Cu2ZnSnS3Se in P1 (+2% uniaxial strain along [010], other dimensions held) was studied in PBEsol, where its elastic strain energy equals 2.451 meV per atom and its uniaxial stress σ (positive in tension) equals 1.926 GPa.